r²SCAN on HSE06 geometries predicts that oxygen at the nitrogen position adjacent to germanium at the aluminum position in wurtzite AlN (P6_3mc, #186) (charge -1, spin 1/2, about C1 symmetry, nucleus: N with 3 Al at 1.82 to 1.84 Å, 2.33 Å from the atom with the most spin) (remark: this charge is never the stable one) has a C_Q(¹⁴N) of 0.75 MHz and a spin density integrated over the atom's Voronoi cell of 0.134 electrons.